crystal, symmetry, case, theory, remark, result
AgAl, R-3m, -1.2% biaxial strain in the (0001) plane, PET-OMAD-S (machine-learned potential), -, strain-induced change in total energy 4.188 meV atom⁻¹; average in-plane stress (tensile positive) -3.034 GPa
SnSiO4, Cmmm, +1.5% isotropic strain within the (001) plane, DFT (PBE), -, strain-induced change in total energy 4.750 meV atom⁻¹; average in-plane stress (tensile positive) 5.239 GPa
SnSi3C4, Amm2, uniaxial strain ε = +3% along [001], GFN1-xTB (tight binding), -, strain-induced change in total energy 6.948 meV atom⁻¹; uniaxial normal stress (compression negative) 6.474 GPa
Sn2Ge5Si5, P1, strained +2.25% in shear between [010] and [001], GFN1-xTB (tight binding), -, strain-induced change in total energy 0.958 meV atom⁻¹; shear stress 0.564 GPa
SiGe, Cm, "+1.6% biaxial strain in the (010) plane, other dimensions held", MACE-MPA-0 (machine-learned potential), -, strain-induced change in total energy 6.261 meV atom⁻¹; average in-plane stress (tensile positive) 2.770 GPa
InGaSSe, Pm, uniaxial strain ε = -0.75% along [100], SevenNet-l3i5+D3(BJ) (machine-learned potential), -, strain-induced change in total energy 0.256 meV atom⁻¹; uniaxial normal stress (compression negative) -0.425 GPa
GeSiN2O, P21, -2% isotropic strain within the (100) plane, DFT (PBE), -, strain-induced change in total energy 7.769 meV atom⁻¹; average in-plane stress (tensile positive) -4.527 GPa
tantalum(V) oxide, Pmm2, uniaxial strain ε = -1.6% along [010], DFT (PBE), -, strain-induced change in total energy 2.384 meV atom⁻¹; uniaxial normal stress (compression negative) -3.561 GPa
ScPb2TaO6, Pmm2, uniaxial strain ε = -1% along [001], DFT (PBE), -, strain-induced change in total energy 0.335 meV atom⁻¹; uniaxial normal stress (compression negative) -0.584 GPa
Co2Ag2Al3, Cm, uniaxial strain ε = +1% along [001], EAM (force field), doubtful: it relaxed to a cell whose proportions differ from the given one's by over 8%, strain-induced change in total energy 0.748 meV atom⁻¹; uniaxial normal stress (compression negative) 1.534 GPa
HT-clinoenstatite magnesium metasilicate, -, +1.5% isotropic strain within the (001) plane, PET-OMat-S (machine-learned potential), -, strain-induced change in total energy 2.716 meV atom⁻¹; average in-plane stress (tensile positive) 2.508 GPa
h-boron nitride, P63/mmc, -3% isotropic strain within the (0001) plane, DFT-LDA, -, strain-induced change in total energy 59.08 meV atom⁻¹; average in-plane stress (tensile positive) -38.68 GPa
Fe2Co2PtNi, Amm2, -2% isotropic strain within the (001) plane, EAM (force field), -, strain-induced change in total energy 4.415 meV atom⁻¹; average in-plane stress (tensile positive) -2.926 GPa
K2NiF4-type calcium orthosilicate, -, "under biaxial strain of +2% in the (110) plane, other dimensions fixed", r2SCAN meta-GGA, -, strain-induced change in total energy 10.33 meV atom⁻¹; average in-plane stress (tensile positive) 7.870 GPa
SrCaCu2O4, P4/mmm, "under biaxial strain of -3% in the (110) plane, other dimensions fixed", PET-OMat-S (machine-learned potential), -, strain-induced change in total energy 20.97 meV atom⁻¹; average in-plane stress (tensile positive) -9.352 GPa
Al3As2Sb, P3m1, uniaxial strain ε = -0.75% along [0001], DFT (PBEsol), -, strain-induced change in total energy 0.511 meV atom⁻¹; uniaxial normal stress (compression negative) -0.839 GPa